Computed values

compound & space group & method & remark & result \\
\hline
Zn$_4$Ba$_3$Ge$_2$ & C2/m & r2SCAN & metallic, and in good metals electrons carry most of the heat & K/μ 1.68; P-wave velocity V$_P$ 3.64 km s⁻¹; shear-wave speed c$_s$ 2.10 km s⁻¹; Debye velocity 2.33 km s⁻¹; T$_{Debye}$ 229 K; minimum phonon thermal conductivity 0.47 W/(m K) \\
Au$_3$RhZr$_2$ & P4mm & r2SCAN & - & density of electronic states at ε$_F$ 0.52 per eV per atom \\
ZnSrSb$_2$ & I4/mmm & r2SCAN+rVV10 & - & Zn 3d orbital occupancy per atom 10; band center ε_3d − E$_F$ of occupied Zn states -7.94 eV; Sb 5s orbital occupancy per atom 1.8; band center ε_5s − E$_F$ of occupied Sb states -9.31 eV; Sb 5p orbital occupancy per atom 4.2; band center ε_5p − E$_F$ of occupied Sb states -2.63 eV \\
Fe$_3$Si$_4$ & C2/m & r2SCAN & - & density of electronic states at ε$_F$ 0.31 per eV per atom \\
InZr$_4$C$_2$Sb & P-6m2 & r2SCAN & - & unscreened Drude plasma energy 4.13 eV; lowest bare plasma energy over all polarisations 2.24 eV; lowest plasmon excitation energy 16.15 eV; localized surface plasmon resonance quality factor −ε$_1$/ε$_2$ at 633 nm 0.12; solar absorptance of an opaque sample 44 %; visible light transmittance of a 10 nm film 29 % \\
ZrMnGa & Imma & r2SCAN & - & ρλ product along the least favorable axis 18.8 ×10⁻¹⁶ Ω m²; degree of spin polarization of the current 11 % \\
Ba$_4$PHS$_2$ & Imma & r2SCAN+rVV10 & - & electron DOS effective mass 0.79 mₑ; effective density of states in the conduction band at 300 K 1.8e+19 cm^-3; energy difference between the first and second conduction bands 0.00 eV; hole mass 0.78 mₑ; hole DOS effective mass 1.1 mₑ; valence band effective density of states N$_v$ at 300 K 2.8e+19 cm^-3 \\
Ca4Sb2O & P21/m & r2SCAN+rVV10 & - & mean Bader charge on calcium atoms 1.42 e; mean Bader charge on antimony atoms -2.09 e; mean Bader charge on oxygen atoms -1.48 e \\